Computed values

binary-encounter-Bethe (BEB) theory on Hartree-Fock orbitals with an ωB97M-V threshold predicts that gaseous ZnHMe (name: hydrido(methyl)zinc) (remark: not checked against measurements) has a peak total electron-impact ionization cross section of 6.42 Å² and an electron energy at the peak of the ionization cross section of 75 eV.
binary-encounter-Bethe (BEB) theory on Hartree-Fock orbitals with an ωB97M-V threshold gives gaseous AlH3(NHMe2) (name: (dimethylamine)trihydridoaluminium) (remark: not checked against measurements) a peak total electron-impact ionization cross section of 12.2 Å² and an electron energy at the peak of the ionization cross section of 67 eV.